Simulation summary

AgTcO4F [P-1] by r2SCAN+rVV10 => magnetic moment per atom 0.00 μ_B/atom
Mg2Rh5AlB2 [P4/mbm] by r²SCAN => energy of the lowest plasmon mode 18.39 eV, spectral extent of optical hyperbolicity 0.00 eV
Sr3Ir2O7 [I4/mmm] by r²SCAN => electric field gradient Vzz at Ir -5.31 ×10²¹ V/m², Ir-site field-gradient asymmetry parameter 0.00, absolute value of the nuclear quadrupole coupling constant of iridium 105 MHz, Ir NQR frequency ν_NQR (highest line) 52.4 MHz
Nb2RuAu [P4/mmm], 197Au Mössbauer effect by r²SCAN => Au quadrupole splitting -0.95 mm/s, electric field gradient Vzz at Au -8.99 ×10²¹ V/m², Au-site field-gradient asymmetry parameter 0.00
silver zinc phosphate [P2_1/c], oxygen vacancy, Wyck. 4e, frac. coords 0.35 0.67 0.12, defect's lowest-energy growth limit by r2SCAN with HSE06 band edges (remark: further charges may be stable) => defect formation energy ΔHD,q (q = +2, EF = EV) 0.13 eV
MgVO3 [P-1] by r2SCAN+U => 3d orbital population per V atom (occupied states) 2.9, vanadium 3d band centre (filled states only, valence band top at zero) -3.65 eV, 2p orbital population per O atom (occupied states) 5.1, oxygen 2p band centre (filled states only, valence band top at zero) -3.85 eV
VFePt3 [C2/c] by r²SCAN => Fe-site field-gradient asymmetry parameter 0.02
Ti3CrCo2 [P4/mmm] by r2SCAN with spin–orbit coupling => magnetocrystalline anisotropy constant -0.084 MJ/m³, anisotropy energy E_ani -0.014 meV per magnetic atom